Formula, System, Functional, Remark, ΔE_ads (negative for stable adsorption) [eV]
HI* on Ru(0001) with C5H5 preadsorbed at 1.9 nm⁻², slab area 1.59 × 10⁻¹⁴ cm² per cell, r2SCAN+rVV10//rev-vdW-DF2, the same calculation in rev-vdW-DF2 missed its lab check on clean surfaces, -0.84